[PBE] HgGeO3 in No. 167: cell volume per atom = 11.4 Å³ per atom